Calculated properties

1. SrHf3N4 in P63/mmc: r²SCAN, from the Fermi surface mean plasma energy ħω_p 4.61 eV
2. HgBiCs$_2$I$_6$ in P2$_1$/c, No. 14: r²SCAN+rVV10, from the Fermi surface mean plasma energy ħω_p 2.27 eV
3. Li2AgAl in F-43m: r²SCAN, from the Fermi surface mean plasma energy ħω_p 7.81 eV
4. LiSn4S8 in R-3m: r²SCAN+rVV10, from the Fermi surface mean plasma energy ħω_p 2.26 eV
5. InHf$_2$N in P6$_3$/mmc, No. 194: r²SCAN, from the Fermi surface mean plasma energy ħω_p 4.07 eV
6. tetragonal Nb$_5$Ge$_3$: r²SCAN, from the Fermi surface mean plasma energy ħω_p 2.81 eV
7. Sn$_2$TlTe$_3$ in P-3m1, No. 164: r²SCAN+rVV10, from the Fermi surface mean plasma energy ħω_p 3.34 eV
8. Ta$_3$Ca$_2$Na$_2$O$_{10}$ in I4/mmm, No. 139: r²SCAN, from the Fermi surface mean plasma energy ħω_p 2.54 eV
9. Ga$_3$Hf$_2$ in I4/mmm, No. 139: r²SCAN, from the Fermi surface mean plasma energy ħω_p 5.25 eV
10. In$_2$Ti$_3$ in P4/m, No. 83: r²SCAN, from the Fermi surface mean plasma energy ħω_p 1.56 eV
11. D019 Ir$_3$W in P6$_3$/mmc, No. 194: r²SCAN, from the Fermi surface mean plasma energy ħω_p 4.98 eV
12. Al$_4$Hf$_2$C$_5$ in R-3m, No. 166: r²SCAN, from the Fermi surface mean plasma energy ħω_p 2.34 eV